Calculated properties

- clean monoclinic HfO2(001) slab, Si atom (in H7NSi3; bonded to 3 H and N) of reacted trisilylamine (split into H8NSi3 (on Hf and O) and H (on Hf)), θ = 0.95 nm⁻²: r²SCAN ΔSCF on r²SCAN+rVV10 geometries (remark: its lab check passed, but had no case like this; the surface is metastable, as it has a lower form; other products may be lower) core-level Si 2p3/2 binding energy (from the vacuum level of the adsorbate-free surface, calibrated to one measured line) 106.37 eV
- W(110) slab carrying adsorbed W(cyclo[CCHCHCHCHCH]): rev-vdW-DF2 (remark: an adsorbate's ring lies on the surface, and has nearly left its metal) shortest bond from adsorbate W to surface W 2.50 Å, shortest bond from adsorbate C to surface W 2.18 Å, W-C bond length within the adsorbate 2.12 Å, longest C-C bond length within the adsorbate 1.48 Å
- amorphous InGaZnO4 with 6.9 OH per nm², C atom (in C2H5Ga; bonded to 2 H, C and Ga) of the adsorbed product of the step O-H* + O-GaEt2* → (O)2GaEt* + C2H6 (earlier: GaEt3 binds at O-H and loses Et as C2H6), coverage 0.86 per nm²: r²SCAN+rVV10 (remark: one small patch, and a learned potential made the glass; the surface is metastable, as it has a lower form; the product may have lower forms) bond length C-H 1.09 Å, bond length C-C 1.53 Å, bond length C-Ga 1.94 Å, height above the adsorbate-free surface's top heavy atom 1.0 Å
- gas-phase reaction MoCp2 + Si(NH2)(OSiH3)3 → MoH(NHSi(OSiH3)3)Cp2, second reactant: a molecular model of an amino group on oxide; surface modeled: silicon oxynitride: ωB97X-D3(BJ) H-N distance (broken bond, in the product) 2.41 Å, H-N Mayer bond order (broken bond, in the product) 0.00, Mo-H distance (new bond in the product) 1.66 Å, Mo-H Mayer bond order (new bond in the product) 0.81, Mo-N distance (new bond in the product) 2.10 Å, Mo-N Mayer bond order (new bond in the product) 0.75
- a-InZnO (In:Zn = 1:5), O atom (bonded to 1 In and 3 Zn; 3.29 Å from the defect) at an O vacancy (charge 0; the missing O was bonded to 1 In and 3 Zn; nearest metals Zn at 1.7 Å, Zn at 1.7 Å, Zn at 1.7 Å, In at 2.5 Å and In at 3.4 Å): LAK on r²SCAN geometries (remark: such values missed their lab check; a learned potential made the glass) quadrupole coupling C_Q of ¹⁷O 2.34 MHz
- amorphous WO3, reaction W-O + HF → W-F + H-O of one molecule with one W-O bond, at one 1.93 Å bond picked as typical, with the attacked W bonded to 6 O, and the leaving O to 2 W at an angle of 109° to the bond: rev-vdW-DF2 on r²SCAN+rVV10 geometries (remark: barely checked against measurements; a learned potential made the glass; its cells are open ones, with large voids; probably about 0.2 eV too low, to judge by coupled cluster on molecules; the search is unsure in glasses with a metal; the attacked bond doesn't fully break) transition-state energy (relative to the free gas and the empty glass) 0.44 eV, activation barrier (from the molecule's lowest state beside the bond) 0.83 eV
- V_O + 2H defect close to the Al2O3/GaN(0001) interface, 4.8 Å deep in a-Al2O3 on Ga-face GaN (0001), interface 1: TASK (remark: one site in one model; shallow levels aren't counted; the passivant doesn't stay bonded at the defect; a nearby site is lower; a lower state of another sort isn't counted) stable charge with the Fermi level at the VBM of GaN 4 e, stable charge with the Fermi level at the CBM of GaN 0.00 e
- bare, unpassivated (001) surface of the C54 polymorph of TiSi2, surface Ti atom (bonded to 8 Si, and to Cl of the adsorbate; 0.1 Å above the adsorbate-free surface's top heavy atom; one of 2 alike) beside reacted MoCl5 (split into Cl3Mo (on Si and Ti) and 2 × Cl (on Ti)), θ = 0.64 nm⁻²: RPBE ΔSCF on r²SCAN+rVV10 geometries (remark: its lab check passed, but had no case like this; the thin slab distorts; the surface is metastable, as it has a lower form; may be in another magnetic state; other products may be lower) core-level Ti 2p3/2 binding-energy shift (relative to the substrate's own line) 0.74 eV
- water-induced splitting of the Si–N linkage of Si(NHSiH3)(NH2)2-NHSiH3 (a molecular model of silicon nitride) in aqueous media, neat H₂O, associative path, 3 added explicit H₂O: PBE0-D3(BJ)/SMD//B3LYP-D4 (remark: this method missed its lab check; in ωB97M-V/SMD it lies below a neighboring minimum, so is no barrier from that side) Gibbs energy of the third transition state relative to the separated reactants (H transfer, 25 °C) 30.5 kJ/mol
- iridium thermal ALD on the Ir(111) surface by alternating Ir(CH2CHCH2)(CO)3 and HCOOH pulses, doses: 10 Pa for 2 s then 100 Pa for 10 s, with 5 s purges: a mean-field microkinetic model on RPBE//rev-vdW-DF2 (worse than guessing on published processes) (remark: this model missed its lab check; the model has no sink for the precursor's carbon, so any that stays limits growth; no growth of Ir, with solid C favoured; that may be false, as this functional puts deposition too far uphill) net Ir growth per cycle (100 °C) 0.00 atoms/nm²
- gaseous COBr, name: bromooxocarbon: G0W0@ωB97X-D3(BJ)//ωB97X-D3(BJ) (remark: not checked against measurements) binding energy of occupied level 1 (counted from the highest, with levels of like energy grouped) 10.2 eV, binding energy of occupied level 2 (counted from the highest, with levels of like energy grouped) 11.3 eV, binding energy of occupied level 3 (counted from the highest, with levels of like energy grouped) 11.6 eV, binding energy of occupied level 4 (counted from the highest, with levels of like energy grouped) 15.0 eV, binding energy of occupied level 5 (counted from the highest, with levels of like energy grouped) 16.3 eV, binding energy of occupied level 6 (counted from the highest, with levels of like energy grouped) 16.8 eV
- AlClF2* → AlF2* + Cl* over the clean Al-terminated D023-ZrAl3(110) surface: RPBE//rev-vdW-DF2 (remark: this method puts whole depositions too far uphill) reaction energy (each species adsorbed separately) 0.11 eV
- In-Ga-Zn oxide (amorphous, 1:3:2 metal atomic ratio), Ga atom (with a share of the trapped electrons; neighbours O at 1.86, 1.87 and 1.89 Å; nearest metal In at 2.54 Å; 3.36 Å from the defect) at interstitial H (charge -1; as a hydroxyl; nearest metals Ga at 2.4 Å, Ga at 2.7 Å, Ga at 2.7 Å, In at 2.7 Å and In at 2.8 Å): r²SCAN ΔSCF (remark: not checked against measurements; a learned potential made the glass; metals trap two of the electrons, and in HSE06 such forms are almost never as stable as charge +1; without the cell's charged background, about 0.2 eV higher per unit of positive charge) core-level Ga 2p binding-energy shift (relative to its element's mean in the defect-free film) -0.34 eV
- single Ni interstitial in densified amorphous SiO2, mean of per-cell minimum-energy sites: PBEsol on r²SCAN geometries (remark: not checked against measurements; the glass is a bond-switching model; charge or spin leaves the guest in some cells; an electronic state is unsure; inside a band) transition level above valence band (+3/+2) -1.27 eV
- PtAl (P213), unsupported (110) film with a thickness of 3.1 nm, made, film of 54 atomic layers, two Al-terminated surfaces cut 0.65 Å above the underlying Al/Pt layer, conduction along [001] at 300 K, site-projected using atomic spheres: r²SCAN share of the ballistic conductance (layer 31 from the top, Al) 0.2 %, share of the ballistic conductance (layer 32 from the top, Al/Pt) 1.8 %, share of the ballistic conductance (layer 33 from the top, Pt) 1.6 %, share of the ballistic conductance (layer 34 from the top, Pt) 1.6 %, share of the ballistic conductance (layer 35 from the top, Al/Pt) 1.9 %, share of the ballistic conductance (layer 36 from the top, Al) 0.2 %
- In-Ga-Zn oxide (amorphous, 2:1:2 metal atomic ratio), O atom (bonded to 2 Ga and 1 Zn at 1.82 to 2.01 Å), undefected host, quenched structure no. 5: r²SCAN with semicore states (remark: such values missed their lab check; a learned potential made the glass) quadrupole coupling C_Q of ¹⁷O 5.57 MHz